{"formula": "ordered Cu2Si0.5Ge0.5S3", "sg": "P1", "xc": "DFT (r2SCAN)", "theoretical bandgap [eV]": 0.8}
{"formula": "CaMgO2", "sg": "Pmmn", "xc": "HSEsol", "theoretical bandgap [eV]": 5.8}
{"formula": "UCoGa5", "sg": "P4/mmm", "case": "uniaxial strain ∥ [001]: +3%, transverse dimensions constant", "xc": "r2SCAN+SOC", "theoretical bandgap [eV]": 0.0, "experimental value": "unstrained UCoGa5 (P4/mmm): band gap = 0 eV (a metal, no gap)"}
{"formula": "Pt2NiAgAl8", "sg": "P2/m", "xc": "hybrid DFT (HSE06)", "theoretical bandgap [eV]": 0.0}